First-principles data

r2SCAN run on Mn2Pb2O7 [Fd-3m] finished: formation energy = -1.54 eV per atom